Computed values

formula & case & method & remark & Hf 4f7/2 BE shift from the substrate signal [eV] \\
\hline
F-terminated amorphous HfO$_{2}$ (6.7 F nm⁻²) & surface Hf atom (bonded to 6 O, and to F of the adsorbate; 4.0 Å below the adsorbate-free surface's top heavy atom) beside reacted ClF3 (split into ClF2 (on Hf) and F (on Hf)), adsorption density 0.84 nm⁻² & PBEsol ΔSCF on r2SCAN+rVV10 geometries & its lab check passed, but had no case like this; one small patch, and a learned potential made the glass; the surface is metastable, as it has a lower form; other products may be lower; less sure for a transition metal in a compound & 0.00 \\